DFT results

Q: What does rev-vdW-DF2//r²SCAN+rVV10 give for the reaction GeH4(g) → GeH3* + H* (dissociative adsorption) at the two atoms of one dimer (bare Si and bare Si) on clean Si(001)-(2×1) modelled with a four-dimer supercell (slab model with a 1.18 nm² lateral cell) (remark: r2SCAN+rVV10 missed its lab check on barriers)?
A: The activation barrier (from the adsorbed state) is 0.37 eV, the transition-state energy (relative to the separated reactants) is -0.06 eV, the reverse barrier is 2.08 eV and the overall barrier (largest rise from any state to a later one) is 0.37 eV.

Task: estimate the rev-vdW-DF2//r²SCAN+rVV10 result for the reaction Cl* + H* → HCl(g) (recombinative desorption) at the two atoms of one dimer (Si-Cl and Si-H) on otherwise bare Si(001)-(2×1) with one Ge atom immediately beneath the site (slab model with a 2.36 nm² lateral cell) (remark: r2SCAN+rVV10 missed its lab check on barriers; a lower path may exist; no saddle was found).
Answer: activation barrier 2.65 eV and overall barrier (largest rise from any state to a later one, desorption included) 2.65 eV

Q: What does r²SCAN+rVV10 give for the reaction Si-H* + MoCl5 → Si-Cl* + MoHCl4 on α-cristobalite SiO₂(101) surface with 4.9 Si-H groups per nm² (1.63 nm² of surface per supercell) (remark: this method missed its lab check on barriers)?
A: The activation barrier (from the adsorbed state) is 0.80 eV and the transition-state energy (relative to the separated reactants) is 0.34 eV.

Q: What does rev-vdW-DF2//r²SCAN+rVV10 give for the reaction N-H* + HfCpCl3 → N-Hf(C5H5)Cl2* + HCl (HfCpCl3 = trichloro(cyclopentadienyl)hafnium) on amorphous Si3N4 with 4.3 NH2 and 4.3 NH per nm² (1.16 nm² cell) (remark: r2SCAN+rVV10 missed its lab check on barriers; its edge-sharing tetrahedra may be unusually reactive; one patch of a glass that a learned potential made; the slab has a lower form)?
A: The activation barrier (from the adsorbed state) is 0.78 eV, the transition-state energy (relative to the separated reactants) is -0.50 eV and the largest barrier from a minimum on the path itself is 0.92 eV.